| Formula | Space group | Case | Theory | A(¹³C) principal value (smallest in magnitude) [MHz] | ¹³C hyperfine principal value A_2 (intermediate in magnitude) [MHz] | Largest-magnitude principal component of the carbon-13 HFC tensor [MHz] | Core spin-polarisation contribution to the ¹³C Fermi contact term [MHz] |
|---|---|---|---|---|---|---|---|
| 4H-SiC | P63mc | O on C's site next to a vacancy of C, 4H polytype, charge -1, spin 1/2, on the hexagonal site of C and the quasi-cubic site of C, about Cs symmetry, nucleus: C with 4 Si at 1.88 to 1.97 Å, 4.01 Å from the atom with the most spin, mean of 2 alike | hybrid DFT (HSE06) | 35.2 | 35.8 | 43.2 | -1.76 |